According to DFT (r2SCAN), orthorhombic Ba$_2$Nb$_2$TeO$_{10}$ in Pbca, no. 61 has a Te 5p PDOS per atom integrated over occupied states of 1.2, a band center ε_5p − E$_{VBM}$ of occupied Te states of -5.01 eV, an O 2p PDOS per atom integrated over occupied states of 5.0 and a band center ε_2p − E$_{VBM}$ of occupied O states of -1.80 eV. According to r²SCAN+rVV10, monoclinic BaPd$_2$BiSb in P2$_1$/m, no. 11 has a wavelength of the reflectance dip of 480 nm and a dip reflectivity R$_{dip}$ of 25 %. According to r²SCAN+rVV10, orthorhombic Fr$_2$Zn$_3$S$_4$ in Ibam, no. 72 has an E_above_hull of 0.0 meV per atom, a volumetric mass density of 5.49 g/cc and a formation enthalpy with spin-orbit coupling of -1.154 eV per atom. At the DFT (r2SCAN) level, LaAuAl in P-6m2 shows a plasma energy ħω_p of 2.90 eV, a Fermi-surface rms average of v$_F$ of 3.73 ×10⁵ m/s, a product of resistivity and mean free path of 25.5 ×10⁻¹⁶ Ω m², a minimum plasma frequency of 2.74 eV, a max. plasma freq. of 2.98 eV and a ρ × λ (best axis) of 22.1 ×10⁻¹⁶ Ω m². According to DFT (r2SCAN), monoclinic La$_3$Rh$_2$Ga$_4$ in C2/m, no. 12 has a hyperbolic window width of 0.00 eV and an average imaginary part of the interband relative permittivity (800–2500 nm) of 39. At the DFT (r2SCAN) level, rhombohedral Mn$_3$FeTe$_6$ in R3, no. 146 shows a net magnetic moment μ of 0.72 Bohr magnetons per atom. At the r²SCAN+rVV10 level, orthorhombic Ho$_2$Te$_3$ in Fddd, no. 70 shows a formation energy of -1.66 eV per atom. According to r²SCAN+U, K2FeF5 in C2/m has a net magnetic moment μ of 0.00 Bohr magnetons per atom. At the DFT (r2SCAN) level, hexagonal LaMgAl in P6$_3$/mmc, no. 194 shows a La 5d PDOS per atom integrated over occupied states of 2.8, a mean energy of the filled lanthanum 5d states measured from the Fermi level of -1.53 eV, a La 4f PDOS per atom integrated over occupied states of 0.1, a mean energy of the filled lanthanum 4f states measured from the Fermi level of -0.84 eV, an Al 3p PDOS per atom integrated over occupied states of 2.5 and a mean energy of the filled aluminum 3p states measured from the Fermi level of -1.37 eV. At the hybrid DFT (HSE06) level, monoclinic SrTiF$_6$·2H$_2$O in P2$_1$/c, no. 14 shows a theoretical min. direct gap of 6.36 eV and a theoretical SOC-corrected band gap of 6.34 eV. According to DFT (r2SCAN), orthorhombic MgCuZn$_4$ in Pmma, no. 51 has a reflectance at a wavelength of 450 nm of 76 %, a reflectance at a wavelength of 550 nm of 72 %, a reflectance at a wavelength of 633 nm of 70 % and a reflectance at a wavelength of 650 nm of 69 %. At the DFT (r2SCAN) level, NaTlTcF6 in No. 163 shows a Tc–F nearest-neighbor distance of 1.95 Å, a Na–F nearest-neighbor distance of 2.30 Å and a Tl–F nearest-neighbor distance of 2.78 Å. At the DFT (r2SCAN) level, YAu2 in Cmcm shows a D(E$_F$) of 0.51 per eV per atom. According to DFT (r2SCAN), orthorhombic ordered SrGa$_{2.5}$Al$_{1.5}$ in Ibam, no. 72 has a (ρλ)_max (worst transport axis) of 64.9 ×10⁻¹⁶ Ω m². At the r²SCAN+rVV10 shifted to the HSE06 gap level, cubic GaNb$_4$Te$_4$Se$_4$ in F-43m, no. 216 shows a direct absorption coefficient at 589 nm of 18 per μm and a maximum theoretical PV efficiency for a 0.5-micrometer-thick absorber (direct absorption only) of 22.2 %. According to DFT (r2SCAN), Pd2CuZn3Al3 in P-62m has a bulk modulus B of 132 GPa. According to r²SCAN+rVV10, rhombohedral Tl$_2$BaS$_2$ in R-3m, no. 166 has an average volume per atom of 30.9 Å3/atom. In experiments on Pb0.50Sn0.50Te (alloy), the hole mass is 0.385 m_e (4.5e+20 carriers per cm³, 77 K, electric susceptibility mass, p-type, infrared reflectivity). At the r²SCAN+rVV10 level, rhombohedral PbSnTe$_2$ in R3m, no. 160 shows an in-plane (ab) hole effective mass of 0.36 m_0 and a hole effective mass along [001] of 0.31 m_0. At the DFT (r2SCAN) level, tetragonal HfZrIn in I4mm, no. 107 shows an elastic shear modulus of 31.6 GPa, a modulus of elasticity of 86.4 GPa, a Poisson coefficient of 0.37, a volumetric mass density of 9.51 g/cc, a bulk modulus of elasticity of 109 GPa and a universal anisotropy index A^U of 45. At the DFT (r2SCAN) level, tetragonal SrLaGe$_4$ in I-4m2, no. 119 (remark: metallic, and in good metals electrons carry most of the heat) shows an electronic thermal conductivity LσT at 300 K (Wiedemann–Franz) of 8.7 W/(m K), a Pugh ratio (K/G) of 2.09, a longitudinal wave speed c$_L$ of 4.10 km/s, a transverse speed of sound of 2.22 km/s, a Debye-averaged speed of sound of 2.47 km/s, a Debye temp. of 253 K and a minimum lattice thermal conductivity of 0.56 W/(m K). According to DFT (r2SCAN), rhombohedral ordered W$_{0.875}$Mo$_{0.125}$ in R-3m, no. 166 has a lightness (L*) of 80, a color coordinate a* of -2, a CIELAB b* of 3 and a CIELAB chroma of 4. According to DFT (r2SCAN), trigonal Ba$_3$CaPu$_2$O$_9$ in P-3m1, no. 164 has an in-plane (ab) hole effective mass of 14 m_0 and a hole effective mass along [001] of 9.2 m_0. According to DFT (r2SCAN), monoclinic CoGaSn in C2/m, no. 12 has a bulk modulus B of 101 GPa. According to DFT (r2SCAN), HfVAl2 in P4/mmm has an imaginary part of the interband dielectric function at 3 eV of 14 and an imaginary part of the interband dielectric function at 5 eV of 12.